Si dangling bond (backed by three C) with P in place of the Si near the interface of nitrided SiO2 on the polar faces of 4H-SiC, nitrided SiO2/4H-SiC interface 1 (Si face, (0001)), 0.7 Å into the 4H-SiC by r²SCAN (remark: one site in one model; not checked against measurements) -> passivation reaction energy (negative if exothermic) exchanging atoms with black P and Si (Fermi level at mid-gap of 4H-SiC) -0.17 eV